Computed values

Q: What does r²SCAN+rVV10 give for hexagonal LuTe (space group No. 194)?
A: The formation energy is -1.31 eV per atom.

Q: What does HSE06 give for triclinic CaZrGeO5 (space group No. 2)?
A: The magnetic moment per atom is 0.00 μ_B/atom.

Q: What does r2SCAN give for MnIrSi (space group Pnma)?
A: The bulk modulus B_0 is 181 GPa.

Task: estimate the r²SCAN+rVV10 result for orthorhombic YRhO3 (space group No. 62).
Answer: modulus of rigidity 79 GPa and Young's modulus (Y) 211 GPa

Task: estimate the r2SCAN result for chalcopyrite BeSnP2.
Answer: density ρ 3.96 g/cm3, energy relative to competing phases 4 meV/atom and cohesive energy per atom 3.75 eV per atom

Task: estimate the r2SCAN result for orthorhombic RbAgZrS3 (space group No. 36).
Answer: modulus of rigidity 16 GPa and Young's modulus (Y) 41 GPa

Q: What does HSE06 give for tetragonal Ba3Sn2 (space group No. 96)?
A: The magnetic moment per atom is 0.00 μ_B/atom.

Task: estimate the r²SCAN+U result for hexagonal Cs2NaFeF6.
Answer: bulk modulus B_0 39 GPa

Task: estimate the r²SCAN+rVV10 result for a neutral tellurium vacancy (V(Te)) in tetragonal CuGaGeTe4 (space group No. 82) (Te-rich).
Answer: E_form 1.94 eV

Q: What does r2SCAN give for monoclinic SrMn3Al9 (space group No. 12)?
A: The magnetic moment per atom is 0.00 μ_B/atom.

Q: What does HSE06+D3 give for Sb3Te2S (space group P-3m1)?
A: The formation energy is -0.14 eV per atom.

Q: What does r²SCAN+rVV10 give for Sc6In2N (space group Fm-3m)?
A: The modulus of rigidity is 44 GPa and the Young's modulus (Y) is 113 GPa.

Task: estimate the HSE06 with spin-orbit coupling where it matters, at 300 K result for tetragonal Ba3Lu2O6 (space group No. 139).
Answer: HSE06 electron DOS mass 2.08 m0

Q: What does r²SCAN+rVV10 give for the (110) face of chalcopyrite ZnSnAs2?
A: The ΔE_ads (molecularly adsorbed H2S, this calculation's functional) is -0.86 eV.

Task: estimate the HSE06 result for tetragonal ordered Cd0.5Zn0.5Te (space group No. 122).
Answer: calculated E_g 1.81 eV

Q: What does r2SCAN give for the (001) surface of Tl2Ag2GeTe4 (space group Ibam)?
A: The ionization potential is 4.11 eV.